At the HSE06 (relaxed in HSE06) level, an O vacancy holding one H in amorphous In-Sn oxide (In:Sn = 5:1) (remark: a learned potential made the glass; not checked against measurements) shows a site-to-site standard deviation of the H incorporation energy into the vacancy from H2 gas, per H, q = 0 (empty) and q = +1 (filled), E_F at the CBM of 0.87 eV.
According to r2SCAN, the V_O+H complex in a-SnZnO with Sn:Zn = 1:2 (remark: a learned potential made the glass; not checked against measurements) has a site-to-site standard deviation of the H incorporation energy into the vacancy from H2 gas, per H, q = 0 (empty) and q = +1 (filled), E_F at the CBM of 0.28 eV and a site-to-site standard deviation of the H incorporation energy into the vacancy from H2 gas, per H, q = +2 (empty) and q = +1 (filled), E_F at the CBM of 0.41 eV.